First-principles data

r²SCAN+D3(BJ)-ATM+SOC predicts that the (010) surface of Hg3SeTe2 (Imm2) (13.6 Å film) (remark: doubtful: it includes the strain energy of another functional's geometry) has a surface energy per unit area of 0.23 J m-2.

HSE12 gives a (110)-oriented surface of MgRuNiAl (F4̄3m, cubic) (4.2 Å slab) (remark: doubtful: it includes the strain energy of another functional's geometry) a surface energy per unit area of 1.88 J m-2.

DFT-PBEsol gives the (11-20) surface of BaPd2Ga (R-3m) (13.1 Å film) a surface energy per unit area of 0.94 J m-2.

PET-MAD-S 1.6 (machine-learned potential) predicts that a (110)-oriented surface of Ba₃In₂As₄ (C2/m, monoclinic) (12.5 Å slab) has a surface energy per unit area of 0.50 J m-2.